Simulation summary

When the (100) facet of Rh-In compound Rh$_7$In$_3$ [C2/m] (13.7 Å slab) is calculated with DFT-HSE06, the DOS within ~0.2 eV of E$_F$ is 0.626 states/eV per atom.
We ran WC on a (010) film of PtNi2 (about 11 Å thick, with Pd for the outermost Ni) and found that its DOS within ~0.2 eV of E$_F$ is 1.506 states/eV per atom, its spin polarisation in the vicinity of the Fermi level is -50.63 % and its maximum spin magnetic moment on a single atom is 0.783 μ_B.
When the (11-20) surface of Y4SnC2Bi [P-6m2] (9.0 Å film) is calculated with DFT (LDA), the DOS within ~0.2 eV of E$_F$ is 0.344 states/eV per atom.
We ran BLYP on the (11$\bar{2}$0) facet of Pd-Au-Sn-Bi compound PdAuSnBi [P3m1] (6.4 Å slab) (remark: doubtful) and found that its DOS within ~0.2 eV of E$_F$ is 0.745 states/eV per atom.
We ran DFT-PBEsol on the (11-20) surface of HfTa2Nb2 [R-3m] (11.7 Å film) and found that its DOS within ~0.2 eV of E$_F$ is 1.437 states/eV per atom.
We ran r²SCAN+SOC on the (100) facet of ordered W$_{0.5}$Mo$_{0.5}$ [P4/nmm] (8.9 Å slab) (remark: doubtful) and found that its DOS within ~0.2 eV of E$_F$ is 0.781 states/eV per atom.
We ran DFT-PBEsol on the (100) facet of Pt-Ni-Zn compound PtNi$_6$Zn$_2$ [C2/m] (7.6 Å slab) and found that its DOS within ~0.2 eV of E$_F$ is 1.269 states/eV per atom, its spin polarisation in the vicinity of the Fermi level is -63.76 % and its maximum spin magnetic moment on a single atom is 0.673 μ_B.
When the (11$\bar{2}$0) facet of SnSi$_3$C [R3m] (7.4 Å slab) is calculated with optPBE-vdW, the DOS within ~0.2 eV of E$_F$ is 0.231 states/eV per atom.
When the (100) facet of Np [P4/nmm] (6.8 Å slab) is calculated with MS-B86bl, the DOS within ~0.2 eV of E$_F$ is 3.166 states/eV per atom.
We ran DFT-HSE06 on the (110) facet of Y-Sc-Al compound Y$_3$ScAl$_4$ [P4/mmm] (12.4 Å slab) and found that its DOS within ~0.2 eV of E$_F$ is 0.376 states/eV per atom.
We ran DFT-HSE06 on the (101) facet of Y-Sc-Ag compound Y$_3$ScAg$_2$ [P4/mmm] (13.6 Å slab) and found that its DOS within ~0.2 eV of E$_F$ is 0.738 states/eV per atom.
When the (10$\bar{1}$0) facet of hexagonal ScRuSi (11.9 Å slab) is calculated with DFT-HSE06, the DOS within ~0.2 eV of E$_F$ is 0.270 states/eV per atom.